Calculated properties

1. gaseous Se(OiPr)2, name: diisopropoxoselenium: ωB97M-V//ωB97X-D3(BJ) (remark: not checked against measurements; spin-contaminated) vertical photodetachment energy of the anion 2.84 eV
2. gaseous Cu(acac)(thf), name: (acetylacetonato)(tetrahydrofuran)copper: PBE0-D3(BJ)//ωB97X-D3(BJ) (remark: not checked against measurements; the ion is at best metastable) vertical detachment energy of the anion (weakly bound fragments) 1.09 eV
3. gaseous Co(NH2)(chd), name: amido(1,3-cyclohexadiene)cobalt: CCSD(T)//ωB97X-D3(BJ) (remark: not checked against measurements; a ground state's spin is unsure) vertical photodetachment energy of the anion 1.41 eV